Nb6PtGe (#200), neutral V(Pt) center, 32-atom cell, chemical potentials of the pure elements by HSE06 hybrid DFT (remark: doubtful: it includes the strain energy of another functional's geometry) -> defect formation energy 4.88 eV
CoPdAu2In (#156), neutral Co(Au) center (8-fold site), periodic cell with 30 atoms by OFR2 -> average DOS within approximately ±0.4 eV of the Fermi level 0.562 states/eV per atom, spin polarization P close to the Fermi level -4.96 %, total magnetization of the cell 1.986 Bohr magnetons, maximum site-projected spin moment 2.035 Bohr magnetons
chalcopyrite CdSnAs2, Sb(Sn) center, 1/8 substitution by r2SCAN meta-GGA (remark: doubtful) -> substitutional energy 0.99 eV
Nb2Sn3S6Se4 (#8), free-standing 2D crystal, number of layers: 1 by HSE06+D3(BJ) -> theoretical band gap 0.44 eV
SrPdAl3 (I4mm), (100) surface, 8.7 Å film by optB86b-vdW (remark: doubtful) -> average DOS within approximately ±0.2 eV of the Fermi level 0.495 states/eV per atom
C40 TaSi2 (P6422), Au substituting for Ta, 11.1% Au by r2SCAN+SOC -> average DOS within approximately ±0.4 eV of the Fermi level 0.285 states/eV per atom
NbVW2Si2C6 (#8) by BEEF-vdW (remark: doubtful: it includes the strain energy of another functional's geometry) -> E_form 0.20 eV atom⁻¹
Pd13Te3 (Fd-3m), Cd substituting for Pd (next to 10 Pd and 4 Te), 1 in 26 by DFT (PBEsol) -> average DOS within approximately ±0.4 eV of the Fermi level 0.577 states/eV per atom
C54 TiSi2 (#70), Li(Ti) center, with 8.33% lithium by r2SCAN-L -> average DOS within approximately ±0.4 eV of the Fermi level 0.388 states/eV per atom
Sc3Si5 (#157), neutral V(Si) center (6-fold site), periodic cell with 24 atoms by HISS -> average DOS within approximately ±0.4 eV of the Fermi level 0.246 states/eV per atom
1T-VBr2 by HISS (remark: not the ground state; doubtful: the k-points may have missed a band edge, or a crossing of bands) -> theoretical band gap 5.10 eV
Ca6Mg5Al (#71), (100) slab, t_film = 8.2 Å by HSE06 hybrid DFT -> WF 3.17 eV
AuSn4Sb2 (#12), (110) slab, t_film = 7.9 Å by DFT (PBEsol) -> WF 4.51 eV
MgAc2O4 (#139), neutral V(Mg) center, periodic cell with 35 atoms by HSE06 hybrid DFT -> theoretical widest gap in the density of states around EF 2.760 eV, theoretical highest occupied to lowest unoccupied eigenvalue gap 0.000 eV, total magnetization of the cell 2 Bohr magnetons, maximum site-projected spin moment 0.342 Bohr magnetons
GaBi2 (#139), (100) slab, t_film = 9.3 Å by HSE12s -> theoretical band gap 0.00 eV
Ag2TeS (#36), (100) slab, t_film = 6.7 Å by SG4 -> ionization energy 4.62 eV
NbW3 (#225), (110) slab, t_film = 4.5 Å by HSE06 hybrid DFT -> WF 4.50 eV
RbNaCdO2, (001) film, about 7 Å thick (on the ordered crystal's own axes), with Tl for the outermost Rb by HISS -> theoretical band gap 3.24 eV
Pd6Cu2Ge (#12), As(Ge) center, 1/4 substitution by SG4 -> average DOS within approximately ±0.4 eV of the Fermi level 0.610 states/eV per atom
Fe3Al2Ge (P63/mmc), (10-10) surface, 12.6 Å film by HSE06 hybrid DFT -> average DOS within approximately ±0.2 eV of the Fermi level 0.317 states/eV per atom, spin polarization P close to the Fermi level -17.79 %, maximum site-projected spin moment 2.849 Bohr magnetons
ScSb3Se4Te2, Cd substituting for Sb (site 3 of 3) in a sheet, 1 in 6 by DFT (PBEsol) (remark: doubtful) -> total magnetization of the cell 0.145 Bohr magnetons, maximum site-projected spin moment 0.029 Bohr magnetons
WMo3S4Se4 (#25), neutral Mo(Se) center (next to 3 Mo), periodic cell with 24 atoms by r2SCAN50 (remark: doubtful) -> theoretical widest gap in the density of states around EF 3.150 eV, theoretical highest occupied to lowest unoccupied eigenvalue gap 3.150 eV, total magnetization of the cell 2 Bohr magnetons, maximum site-projected spin moment 2.930 Bohr magnetons
In7NP6 (#44), neutral V(In) center (site 3 of 4), 28-atom cell, chemical potentials of the pure elements by r2SCAN meta-GGA -> defect formation energy 4.76 eV
LaFeIn5 (P4/mmm) by DFT (PBEsol) (remark: not the ground state) -> average DOS within approximately ±0.4 eV of the Fermi level 0.701 states/eV per atom, spin polarization P close to the Fermi level -39.76 %, maximum site-projected spin moment 1.447 Bohr magnetons